Simulation summary

ZrCl4 (space group C2/m, #12) by r2SCAN, of the electrons alone, at long wavelengths -> refractive index anisotropy (Δn) 0.067, n 1.867
NaNbN2 (space group P2/c) by HSE06 hybrid DFT -> computed minimum direct band gap 2.67 eV